DFT results

compound & system & theory & remark & result \\
\hline
hydrogen-free silicon oxycarbide glass with 9 atomic percent carbon (simulated as Si$_{42}$C$_{10}$O$_{64}$) & reaction Si-O + H2 → Si-H + H-O of one molecule with one Si-O bond, scission of a representative 1.63 Å bond, with 4 O around the attacked silicon and 2 Si subtending 134° at the leaving oxygen & rev-vdW-DF2 on r2SCAN+rVV10 geometries & barely checked against measurements; the glass is a bond-switching model; probably about 0.2 eV too low, to judge by coupled cluster on molecules & TS energy (relative to the isolated molecule and bare glass) 2.56 eV; reaction barrier measured from the molecule's most stable state beside the bond 2.44 eV \\
Rh(EtCp)(CO)2/N$_{2}$H$_{4}$ thermal ALD process for Rh on Rh(111) & doses: 10 Pa for 2 s then 100 Pa for 10 s, with 5 s purges & a mean-field microkinetic model on optB88-vdW//rev-vdW-DF2 (worse than guessing on published processes) & this model missed its lab check; the model has no sink for the precursor's carbon, so any that stays limits growth; self-limited growth, with solid C favoured & net Rh gain per ALD cycle at a substrate temperature of 200 °C 0.38 atoms/nm²; net Rh gain per ALD cycle at a substrate temperature of 300 °C 2.9 atoms/nm² \\
OH-terminated anatase TiO$_{2}$(001) (4.7 terminal OH nm⁻²) & Cl atom (in Cl3Ti; bonded to Ti, and to Ti of the surface) of the adsorbed product of the step O-H* + TiCl4 → O-TiCl3* + HCl, areal coverage of 0.78 per square nanometer & r2SCAN on r2SCAN+rVV10 geometries & the real surface's full reconstruction is left out; the product may have lower forms & net Bader charge of the chlorine atom in the ground state -0.62 e; net Bader charge of the core-ionized chlorine atom, core-hole charge included 0.04 e; adsorbate Bader electron gain in the core-hole state (overstates charge transfer) 0.23 \\
gaseous GeH2(GeH3) & name: (germyl)dihydridogermanium & ωB97M-V//ωB97X-D3(BJ) & - & proportion of Ge 4p character in the extra electron's orbital in the optimised anion structure 69 %; proportion of Ge 4s character in the extra electron's orbital in the optimised anion structure 20 %; proportion of H 1s character in the extra electron's orbital in the optimised anion structure 10 %; RMS radius of the excess-electron orbital in the relaxed anion 2.0 Å \\
AlO_ads → Al_ads + O_ads on the (111) surface of molybdenum & - & rev-vdW-DF2 & this method puts whole depositions too far uphill & surface reaction energy ΔE, each adsorbate in its own cell 0.02 eV \\
α-quartz SiO2(0001) with 9.7 geminal silanols per nm² & O atom (bonded to O and Si of the surface) of adsorbed atomic O, coverage 0.70 per nm² & HSE06 ΔSCF on r2SCAN+rVV10 geometries & not checked against measurements; at best metastable, as a reacted form is lower; a bond of the surface opens; less sure, as electrons probably drifted into a level that the hole pulls down & XPS chemical shift of O 1s vs. O bonded to 2 H in H$_{2}$O(g) -0.80 eV \\
AlH$_{2}$(a) → AlH(a) + H(a) on the Al-terminated (100) face of RuAl & - & harmonic transition-state theory on rev-vdW-DF2 & this method missed its lab check on barriers & log10(k$_{f}$/s⁻¹) at 200 °C 4.4; log10(k$_{f}$/s⁻¹) at 300 °C 5.9; log10(k$_{f}$/s⁻¹) at 400 °C 7.0; log10 of the reverse rate constant in s⁻¹ at 300 °C, per site at unit coverages 9.8 \\
the aqueous equilibrium [LaF4(H2O)3]⁻ ⇌ [LaF4(OH)(H2O)]²⁻ + H2O + H⁺ & - & ωB97M-V/SMD//B3LYP-D4 with 12 explicit outer waters & this method missed its lab check; the method's mean absolute error on like measurements is 1.6 log units & pKa value at 25 °C 18.0; standard free energy of reaction (ΔG°_r, 25 °C) 102.9 kJ/mol \\
amorphous In-Ga-Zn oxide (In:Ga:Zn = 4:2:3) & O atom (bonded to 4 In; 2.56 Å from the defect) at interstitial H (charge -1; as a hydroxyl; nearest metals Zn at 2.5 Å, In at 2.7 Å, In at 2.7 Å, In at 2.9 Å and Ga at 3.1 Å) & DFT (r2SCAN) & such values missed their lab check; a learned potential made the glass; it may ionize in a larger cell; metals trap two of the electrons, and in HSE06 such forms are almost never as stable as charge +1 & ¹⁷O C_Q -2.18 MHz; quadrupolar asymmetry parameter η$_{Q}$ 0.22 \\
Cu (111), bare & bis(ethylcyclopentadienyl)ruthenium adsorbed on a full inhibitor layer of 1-octanethiol (bound by OctSH → C8H17S* + ½ H2; 6.1 per nm²), slab cell with a surface area of 1.48 nm² & rev-vdW-DF2//r2SCAN+rVV10 & not checked against measurements & E$_{ads}$ of the molecule (negative = bound) -0.43 eV \\
low-density non-crystalline InGaZnO$_{4}$ (mass density 4.75 g/cm³) & O atom (bonded to 2 Ga and 1 Zn; 3.84 Å from the defect) at interstitial H (charge +1; as a hydroxyl; nearest metals Zn at 2.6 Å, Zn at 2.6 Å and In at 3.1 Å) & HSE06 on r2SCAN geometries & such values missed their lab check; a learned potential made the glass & ¹⁷O C_Q 4.93 MHz \\
vacant O site near the boundary between non-crystalline Al$_{2}$O$_{3}$ and non-crystalline InGaZn$_{4}$O$_{7}$ & 0.2 Å into the amorphous InGaZn4O7 from interface 2, total charge 0, reaction: the O vacancy + H2 → 2 H on its cations & HISS & one path at one site in one model; an end point may not be fully relaxed; not checked against measurements & energy barrier from the initial state to the transition state 0.83 eV \\
the gas-phase reaction ScCl2(OEt) → ScCl2 + OEt & - & ωB97M-V//PBE0-D3(BJ) & not checked against measurements; unsure, as CCSD(T) disagrees & bond-breaking enthalpy at 298 K 476.3 kJ/mol; ΔG$_{rxn}$ at 298 K and 1 bar 427 kJ/mol; ΔG$_{rxn}$ at 500 K and 1 bar 392 kJ/mol; ΔG$_{rxn}$ at 700 K and 1 bar 356 kJ/mol \\
reaction [SiO(OH)$_{3}$]⁻ + C$_{4}$H$_{6}$O$_{6}$ ⇌ [Si(C$_{4}$H$_{4}$O$_{6}$)(OH)$_{3}$]⁻ + H$_{2}$O in aqueous solution & ligand, in any protonation state: L-tartrate & DLPNO-CCSD(T)/CBS//B3LYP-D4 plus ωB97M-V/SMD solvation with no outer waters & not checked against measurements, and ωB97M-V/SMD's mean absolute error on binding constants is 8.1 log units & log10 equilibrium constant (25 °C) 10.8 \\
surface reaction Mo(NH$_{2}$)F$_{2}$(ads) + H(ads) → Mo(NH$_{2}$)F(ads) + HF(ads) on Mo/N-terminated β-Mo$_{2}$N(001) & - & harmonic transition-state theory on rev-vdW-DF2 & this method missed its lab check on barriers & 200 °C forward rate constant per site at unit coverages, log10(k/s⁻¹) -3.8; 300 °C forward rate constant per site at unit coverages, log10(k/s⁻¹) -0.8; 400 °C forward rate constant per site at unit coverages, log10(k/s⁻¹) 1.3; log10 of the reverse rate constant in s⁻¹ at 300 °C, per site at unit coverages 12.2 \\
amorphous In-Ga-Zn oxide (In:Ga:Zn = 1:2:1) & O atom (bonded to 3 Ga; 3.13 Å from the defect) at interstitial H (charge -1; as H on metal; nearest metals Zn at 1.8 Å, In at 1.9 Å, Zn at 2.8 Å, Ga at 3.0 Å and Zn at 3.2 Å) & HSE06 on r2SCAN geometries & such values missed their lab check; a learned potential made the glass; usually not the lowest form at this charge; includes a lasting rearrangement of the glass & ¹⁷O C_Q 4.89 MHz \\
wurtzite GaN co-doped with Zn (8.33% of cation sites) and Si (8.33% of cation sites) & no applied stress, one SQS realization with cell contents Ga$_{40}$Zn$_{4}$Si$_{4}$N$_{48}$ & r2SCAN+rVV10 & - & cell volume normalised by the number of cation sites 22.33 Å^3; c-to-a ratio 1.631; average internal parameter u 0.3766 \\
H–Si(100)(2×1) with one Si–H bond per dimer atom & band of the skeletal bend at N bonded to two C and Hf (mixed with the skeletal bend at Hf bonded to three N and Si; the higher in wavenumber of 2 such; 2 modes per cell) at the reacting site after the step Si-H* + Hf(NEtMe)4 → Si-Hf(NEtMe)3* + HNEtMe, A$_{cell}$ = 1.2 nm² & r2SCAN+rVV10 & the product may have lower forms & assigned motion's contribution to the vibrational band 44 % \\
missing oxygen atom in amorphous In-Ga oxide with an In-to-Ga atomic ratio of 1:5 & 180-atom cell, configuration 7 & DFT (r2SCAN) & a learned potential made the glass; not checked against measurements & average energy across every O site after local relaxation only, relative to the most stable form found, +2 charge state 1.64 eV; SD of the energy distribution over all O sites, charge +2, each site only locally relaxed 0.80 eV \\
[Zr(C$_{2}$H$_{3}$O$_{2}$)(OH)(H$_{2}$O)$_{6}$]2+ (solvent: water) & dodecahedral, singlet, ligand bound by 1 carboxyl O; ligand, in any protonation state: acetate & ωB97M-V/SMD//B3LYP-D4 with no outer waters & - & E(HOMO) -10.762 eV; LUMO energy (may be a diffuse state) 0.369 eV; implicit solvation energy -948.5 kJ/mol; magnitude of the dipole moment with the center of mass as origin 16.18 D \\
one Mg atom on free-standing monolayer 1H-MoSe2 with one Se vacancy in the upper face & - & rev-vdW-DF2 on r2SCAN+rVV10 geometries & the same calculation in r2SCAN+rVV10 missed its lab check & E$_{sheet}$ + E$_{free}$ atom − E$_{sheet}$+atom at the most stable site 1.45 eV; saddle-point energy for passing through, measured from the free-atom limit 2.77 eV; energy change from an adatom on the pristine sheet to the most stable site -1.11 eV; saddle-point energy for permeation through the sheet, relative to an adatom on the pristine sheet 3.11 eV \\
cation-deficient wurtzite AlN with 2.08% of cation sites vacant to compensate Si on 6.25% of cation sites & (0001) film, 0% epitaxial strain, one Al$_{44}$Si$_{3}$N$_{48}$ SQS supercell, single-domain state & DFT-PBEsol & the same calculation in r2SCAN+rVV10 missed its lab check & piezoelectric strain coefficient d$_{33}$,f of a clamped thin film, normal to the film plane 4.66 pm/V \\
Pt (111), bare & reaction Mo(cht)(CO)3 → C10H7MoO3* + H* (by C-H scission; Mo(cht)(CO)3 = tricarbonyl(cycloheptatriene)molybdenum), 10 Pa gas pressure, 1.07 nm² cell & transition-state theory on optB88-vdW//r2SCAN+rVV10 & r2SCAN+rVV10 missed its lab check on sticking probabilities; a lower, reacted state exists; assumes that the H is carried off; crowded by its periodic images; its electronic state is in doubt; the adsorbed molecule has a nearly broken bond & log10 of the net rate per site in s⁻¹ at 150 °C, ignoring competing reactions 0.4; log10 of the net rate per site in s⁻¹ at 250 °C, ignoring competing reactions 3.0; log10 of the net rate per site in s⁻¹ at 350 °C, ignoring competing reactions 4.0; log10 of the net rate per site in s⁻¹ at 450 °C, ignoring competing reactions 4.1 \\
amorphous indium gallium zinc oxide with an atomic ratio of In:Ga:Zn = 1:3:2 & Ga atom (with a share of the trapped electrons; neighbours O at 1.92, 1.93 and 1.99 Å; nearest metal Zn at 2.52 Å; 1.44 Å from the defect) at an O vacancy (charge 0; the missing O was bonded to 1 In, 1 Ga and 1 Zn; nearest metals Ga at 1.4 Å, Zn at 1.6 Å, In at 2.4 Å, Ga at 3.1 Å and In at 3.4 Å) & DFT (r2SCAN) & such values missed their lab check; a learned potential made the glass; the sign means little, as η is near 1 & ⁷¹Ga QCC (C_Q) -15.6 MHz; quadrupolar asymmetry parameter η$_{Q}$ 0.92 \\